DFT results

formula, symmetry, method, number of electrons outside the atoms per formula unit
Ti₃PdZn₂, P4mm, r²SCAN, 0.19
Sc₈Hf, I4/mmm, r²SCAN, 0.03
Sc₇Zr₂, Cmcm, r²SCAN, 0.41
HfTi3Pd2, P4mm, r²SCAN, 0.20
Ti6InGa2, P42/mnm, r²SCAN, 0.13
Y₃CuZn, Cmcm, r²SCAN, 0.12
YMg₅, P-62m, r²SCAN, 0.34
ZrTi4, I4/m, r²SCAN, 0.22
Sc5Zr, P-62m, r²SCAN, 0.27
Y₂Cu₁₂Al₅, R-3m, r²SCAN, 0.39
Y5Zr, Cm, r²SCAN, 0.15
HfTiCu3, P4/nmm, r²SCAN, 0.09